a (123)-oriented Ag2AlBO4 surface (I-4, tetragonal) was studied in r²SCAN, where its surface energy equals 0.77 J m-2.